Calculated properties

crystal  symmetry  theory  remark  ΔH_f [eV atom⁻¹]
HfTaC2  P4/mmm  revPBE  -  -0.85
C₂SiTa  P6₃mc  DFT-PBEsol  doubtful: it includes the strain energy of another functional's geometry  0.10